Calculated properties

Task: estimate the r2SCAN+rVV10 result for Al4Co3Cu (space group No. 123).
Answer: enthalpy of formation -0.46 eV atom⁻¹